DFT results

Compound, Symmetry, Theory, ΔE_f [eV atom⁻¹]
Pd3SnO5, "P2/m, monoclinic", r²SCAN+rVV10, -1.0
RuIr2O7, "P4_2/mnm, tetragonal", r²SCAN+rVV10, -0.9